Computed values

Compound  Symmetry  System  Method  Remark  Result
orthorhombic MgSiN₂(100) surface  -  5.3 Å thick layer  GGA-PBEsol  -  ionization energy 4.89 eV
ScCdSn  P6̄2m, hexagonal  -  GGA-PBE  doubtful: it includes the strain energy of another functional's geometry  formation enthalpy -0.28 eV/atom
CdBe₄Se₅(100) surface  I4̄m2, tetragonal  7.4 Å thick layer  GGA-PBEsol  -  ionization energy 5.19 eV
ordered InTe₀.₁₂₅Se₀.₁₂₅S₀.₇₅  Cm, monoclinic  neutral Se antisite on the S site (site 4 of 4), supercell size: 32 atoms, reference: pure elements  GGA-PBE  -  ΔE_f 0.10 eV